formula  case  method  remark  result
single oxygen vacancy with an added NH unit near the amorphous La2O3/amorphous SiO2 heterointerface  0.5 Å into the a-La2O3 from interface 1  HSE06 hybrid DFT  one site in one model; the passivant doesn't stay bonded at the defect; its depth differs with its charge  net spin moment (charge state +4) 0.00 μB
interstitial oxygen close to the interface of a-HfO2 on 1L WSe2  0.2 Å into the monolayer WSe2 from interface 1, bonded to 1 Hf + 1 Se at charge 0, bonded to 3 Hf at charge -2  HSE06+D3(BJ)  one site in one model  net spin moment (charge state 0) 0.00 μB; length of the O atom's shortest bond, to Se (charge state 0) 1.685 Å; intrinsic atomic orbital (IAO) charge of the O atom (charge state 0) -0.80 e
near-interface Si dangling bond (three N neighbours) with an extra F, Si3N4 on polar-face GaN  1.0 Å into amorphous Si3N4 from interface 2 (N face, (000-1), of GaN)  HSE06 hybrid DFT  one site in one model  net spin moment (charge state +1) 1 μB; length of the F atom's shortest bond, to Si (charge state +1) 1.601 Å; intrinsic atomic orbital (IAO) charge of the F atom (charge state +1) -0.53 e; largest Hirshfeld spin of one atom, on N (charge state +1) 0.61 μB
Ga vacancy with added 3 H near the interface of pseudomorphic Al0.25Ga0.75N on GaN(0001)  4.2 Å into the Al0.25Ga0.75N from interface 1, the Ga face, (0001), of GaN against Al0.25Ga0.75N  HSE06 hybrid DFT  one site in one model  net spin moment (charge state +1) 1 μB; largest Hirshfeld spin of one atom, on N (charge state +1) 0.72 μB
vacant O site near the boundary between non-crystalline La2O3 and non-crystalline HfO2  within a-HfO2, 2.2 Å beyond interface 2, first shell of 4 Hf  HSE06 hybrid DFT  one site in one model  net spin moment (charge state -1) 1 μB; shortest distance across the vacancy, Hf-Hf (charge state -1) 3.21 Å; largest Hirshfeld spin of one atom, on Hf (charge state -1) 0.34 μB
interstitial H near the interface of HfO2 on GaN(0001)  4.6 Å into the amorphous HfO2 from interface 2, the N face, (000-1), of GaN against HfO2, bonded to 1 O at charge +1, bonded to 3 Hf at charge -1  HSE06 hybrid DFT  one site in one model; the H stays a proton, with its electrons on the stack's own atoms  net spin moment (charge state 0) 1 μB; length of the H atom's shortest bond, to O (charge state 0) 0.971 Å; intrinsic atomic orbital (IAO) charge of the H atom (charge state 0) 0.37 e; largest Hirshfeld spin of one atom, on Hf (charge state 0) 0.28 μB
Ga_As point defect close to the Al2O3/GaAs(001) interface, As-terminated on the GaAs side  9.4 Å into the GaAs from interface 2, the lower As-terminated (001) face of GaAs against Al2O3, at a site bonded to 4 Ga  HSE06 hybrid DFT  one site in one model  net spin moment (charge state 0) 0.00 μB; length of the Ga atom's shortest bond, to Ga (charge state 0) 2.393 Å; intrinsic atomic orbital (IAO) charge of the Ga atom (charge state 0) -0.13 e
C interstitial (C_i) near the interface, nitrided SiO2 on 4H-SiC polar faces  5.9 Å into the 4H-SiC from interface 1, the Si face, (0001), of 4H-SiC against nitrided SiO2, bonded to 1 C + 2 Si at charge +2, bonded to 1 C + 3 Si at charge -2  HSE06 hybrid DFT  one site in one model  net spin moment (charge state +1) 1 μB; length of the C atom's shortest bond, to C (charge state +1) 1.309 Å; intrinsic atomic orbital (IAO) charge of the C atom (charge state +1) -0.43 e; largest Hirshfeld spin of one atom, on C (charge state +1) 0.31 μB
O vacancy with added NH near the interface of amorphous SiO2 on β-Ga2O3(-201)  β-Ga2O3, d = 1.0 Å from interface 1  HSE06 hybrid DFT  one site in one model; the passivant doesn't stay bonded at the defect  net spin moment (charge state +2) 0.00 μB
vacant O site near the boundary between non-crystalline HfO2 and non-crystalline Al2O3  interface 1, depth 0.1 Å into a-Al2O3, CN(Al) = 1, CN(Hf) = 2  HSE06 hybrid DFT  one site in one model  net spin moment (charge state +1) 1 μB; shortest distance across the vacancy, Hf-Hf (charge state +1) 3.19 Å; largest Hirshfeld spin of one atom, on Al (charge state +1) 0.30 μB
an N vacancy near the interface of SiO2 on the polar faces of Al0.25Ga0.75N  5.8 Å into the Al0.25Ga0.75N from interface 2, the N face, (000-1), of Al0.25Ga0.75N against SiO2, at a site bonded to 2 Al + 2 Ga  HSE06 hybrid DFT  one site in one model  net spin moment (charge state 0) 1 μB; shortest distance across the vacancy, Al-Ga (charge state 0) 2.97 Å; largest Hirshfeld spin of one atom, on Ga (charge state 0) 0.21 μB
near-interface H interstitial in Si3N4/Si(111)  1.3 Å deep in the amorphous Si3N4 measured from interface #2, number of N bonds 1 for charge +1 e and 1 for charge -1 e  HSE06 hybrid DFT  one site in one model; its rebonding leaves an atom further out short of a bond; the H stays a proton, with its electrons on the stack's own atoms  net spin moment (charge state -1) 0.00 μB; length of the H atom's shortest bond, to N (charge state -1) 1.011 Å; intrinsic atomic orbital (IAO) charge of the H atom (charge state -1) 0.32 e